DFT results

DFT-r2SCAN gives Fe2ReSi in I4/mmm a magnetic moment of 0.00 μB per atom.

r2SCAN+rVV10 gives Be4Hf4PbTe4 in #12 a shear modulus of 37 GPa and a Young's modulus of 92 GPa.

the study of doping limits (r2SCAN, against HSE06's band edges) predicts that Cu2SiTe3 in #9 has a p-type doping limit above the valence-band top of -0.67 eV and a n-type doping limit below the conduction-band bottom of 0.39 eV.

DFT-r2SCAN predicts that Cs2Nb7O18 in #164 has a volume of 15.4 Å³ per atom.

DFT-r2SCAN predicts that Hf2Zr2MoC5 in C2/m has a density of 9.48 g/cm³, an energy above competing phases of 65 meV/atom, a cohesive energy of 7.59 eV/atom and a states at Fermi level of 0.28 per eV per atom.

r2SCAN+rVV10 predicts that AlCl6Ir in #13 has a formation energy of -1.31 eV per atom.

RPBE predicts that a (100) slab of Pd5S2 in #15 has a surface energy of 0.30 J/m².

r2SCAN+rVV10 gives PbLu4Se3 in Pm-3m a volume of 23.8 Å³ per atom.

r2SCAN+rVV10 predicts that Mg3O4Zn in #221 has a formation energy of -2.67 eV per atom.

r2SCAN+U+rVV10 gives AsCo2O6Ta in #148 a bulk modulus of 62 GPa.

r2SCAN+U+rVV10 predicts that Ag14Co16Mn4O42Te in #143 (remark: the magnetic order is undecided) has a magnetic moment of 0.16 μB per atom.

DFT-r2SCAN predicts that ReSi2Ta5 in #115 has a shear modulus of 130 GPa and a Young's modulus of 329 GPa.

DFT-r2SCAN predicts that CSn2Zr2 in #164 has a density of 7.11 g/cm³, a cohesive energy of 5.58 eV/atom and a states at Fermi level of 0.878 per eV per atom.

DFT-r2SCAN gives aluminium molybdate (Al2Mo3O12) in #60 a hole self-trapping energy of 0.44 eV and a depth of the self-trapped hole's level of 1.32 eV.

DFT-r2SCAN predicts that MgZnAl4O8 in R3m has a bulk modulus of 208 GPa.

r2SCAN+rVV10 gives GaSe4Te4V4 in #216 a bulk modulus of 56 GPa.

DFT-r2SCAN predicts that MgGa2GeN4 in I-42m has a volume of 11.6 Å³ per atom.

r2SCAN+U gives Rb2MnTeO6 in P-3m1 a mean surface energy of the equilibrium shape of 0.28 J/m², a share of the equilibrium shape on its main form of face of 83 %, a flatness of the equilibrium shape of 1, an elongation of the equilibrium shape of 4.86 and a formation energy of a 5 nm particle of -1.589 eV per atom.

DFT-r2SCAN gives barium metatantalate (BaTa2O6) in #162 (element: O) an energy of a vacancy of O in a face of 5.74 eV.

DFT-r2SCAN predicts that a (02-21) slab of lanthanum lutetium oxide (LaLuO3) in #148 has a surface energy of 0.89 J/m².

DFT-r2SCAN gives BiFeO12Sb2Sr2 in #149 a magnetic moment of 0.00 μB per atom.

DFT-r2SCAN gives O11W4 in #13 a volume of 14.3 Å³ per atom.

DFT-PBEsol gives Ca5Ga2HI in #140 a formation energy of -0.60 eV per atom.

DFT-r2SCAN gives O5OsTl2 in #14 a magnetic moment of 0.00 μB per atom.